N-N bond scission in adsorbed N2 to give 2 N* on Mo(321) by RPBE//rev-vdW-DF2 -> forward barrier Ea,fwd, referenced to the adsorbed reactant 0.23 eV, transition-state energy referenced to the vapor-phase reactant -0.76 eV
H-transfer step from adsorbed CH3CH to the Ru(0001) surface, CH3CH* → CH2CH* + H* by RPBE//rev-vdW-DF2 -> forward barrier Ea,fwd, referenced to the adsorbed reactant 0.48 eV
the reaction AlF2* → AlF* + F* on Rh(111) by RPBE//rev-vdW-DF2 -> forward barrier Ea,fwd, referenced to the adsorbed reactant 1.26 eV
CH3CO* dissociation to CH2CO* + H* on Zn/Ir(111) with 15.5 Zn atoms/nm², 1.03 nm² cell by RPBE//rev-vdW-DF2 -> forward barrier Ea,fwd, referenced to the adsorbed reactant 1.92 eV, activation barrier for the back reaction starting from separately adsorbed products 0.51 eV, transition-state destabilisation relative to the clean surface, both energies referenced to the gas (positive = less stable) 2.15 eV